## AcPdGa3 in Cmcm
r2SCAN results
volume: 21 Å³/atom

## hexagonal BaAu5 (30-31) in P6/mmm
r2SCAN results
surface energy σ: 0.8 J m⁻²

## L12 LiAu3 (111)
PBE results
surface energy σ: 0.7 J m⁻²

## WC on 2.8 nm HfO2 and 0.4 nm SiO2, cap plane with 3 Zr
Our DFT code (LDA) results
V_T: 0.143 V
log10 of the gate leakage current density: -5.91 A/cm²
effective work function of the gate electrode (Φ_m,eff): 4.35 eV
ideal work of separation: 2.52 J m⁻²

## hexagonal La2O3 in P-3m1
r2SCAN results
shear modulus: 43 GPa
E: 115 GPa

## EuHCl in P4/nmm
r2SCAN results
elongation of the Wulff shape: 1
flatness of the Wulff polyhedron: 2.4
Wulff area fraction of the main facet family: 47 %
Wulff-shape surface energy Σγ_hkl A_hkl/ΣA_hkl: 0.39 J m⁻²
formation energy at a particle size of 5 nm: -1.710 eV per atom
sphericity of the Wulff shape: 0.82

## Li2PdPb in F-43m, (331) surface
r2SCAN results
surface energy σ: 0.8 J m⁻²

## orthorhombic PbVO3Cl in Pca2_1
r2SCAN+rVV10 results
exfoliation energy (E_exf): 22.0 meV/Å²
exfoliation energy excluding the vdW contribution: 6.4 meV/Å²

## O-doped Al42Ga5In1N48
VASP (PBEsol, Makov-Payne) results
depth of the (+1/−1) charge-state transition level: -0.219 eV
Franck-Condon ionization energy: 0.804 eV

## tetragonal Th2Ni2In (201) in P4/mbm, spin polarization neglected
r2SCAN+rVV10 results
work function φ: 3.4 eV

## Li4PtIn in P6/mmm
r2SCAN results
magnetization M: 0.0 Bohr magnetons per atom

## BP in P63mc
r2SCAN results
ρ_calc: 2.97 g/cm3
cohesive energy: 5.27 eV per atom
expt.: BP (F-43m): cohesive energy 5.04 eV per atom (heats of formation); BP (cubic, F-43m): density 2.97 g/cm³

## trigonal Cs3Ir2Br9 in P-3m1, H interstitial defect
the study of a defect in HSE06 (on r2SCAN+rVV10's structures) results
depth of the defect donor level from the conduction band edge (HSE06 hybrid functional): 1.20 eV
defect acceptor ionization energy E_A − E_V calculated with HSE06: 0.94 eV
distance of the deepest charge transition level from the closer band edge, calculated with HSE06: 0.88 eV

## Si: the Si(001) surface with 1 Ge, 4 O and 1 H added, and 1 Si removed, structure d5b869
Our DFT code (PBEsol) results
energy relative to the starting structure: -0.45 eV

## cubic CaAuPb (110) in F-43m
r2SCAN results
surface energy σ: 0.7 J m⁻²

## tetragonal VAu4 in I4/m
r2SCAN results
volume: 17 Å³/atom

## magnesium-doped c-GaN grown at 1200 °C (anion share 1) with a doping level of 10^17 cm⁻³
Our DFT code (r2SCAN) results
Fermi energy at 300 K: 0.184 eV

## chromium(III) impurity in Cs2NaYF6 at a pressure of 8 gigapascals
VASP and PySCF (embedded CASSCF) results
²E doublet excited-state energy: 2.441 eV
⁴T_2 absorption: 1.822 eV
photon energy of the emitted light: 1.493 eV

## cubic Ag3TaSe4 (110) in P-43m
r2SCAN+rVV10 results
semilocal ionization energy: 4.90 eV
electron affinity χ from a semilocal functional: 3.04 eV

## tetragonal BaRh2Si2 in I4/mmm
r2SCAN results
magnetization M: 0.0 Bohr magnetons per atom

## gamma-GaSe
r2SCAN+D4 results
ρ_calc: 5.01 g/cm3
energy above the convex hull of competing phases: -92 meV per atom
expt.: GaSe (hexagonal, layered): density 5.03 g/cm³

## K3SbO4 in P2/c
r2SCAN results
ρ_calc: 3.88 g/cm3
energy above the convex hull of competing phases: 37 meV per atom
cohesive energy: 3.76 eV per atom

## orthorhombic RbAuB4N4 in Pmm2
r2SCAN+rVV10 results
volume: 14 Å³/atom

## Y2Ag in Pnma
r2SCAN results
volume: 27 Å³/atom